Compound, Case, Theory, Remark, Transition level above valence band of β-Ga2O3 (+1/-1) [eV]
interstitial H near the interface of amorphous SiO2 on β-Ga2O3(010), "5.3 Å into the β-Ga2O3 from interface 2, bonded to 1 O at charge +1, bonded to 1 O at charge -1", TASK, "one site in one model; the H stays a proton, with its electrons on the stack's own atoms; the same calculation in HSE06 missed its lab check", 3.63
interstitial H defect near the a-Al2O3/β-Ga2O3 interface with (-201) orientation, "4.3 Å into the β-Ga2O3 from interface 1, bonded to 1 O at charge +1, bonded to 2 Ga at charge -1", r2SCAN meta-GGA, one site in one model; one charge is only metastable; the same calculation in HSE06 missed its lab check, 3.43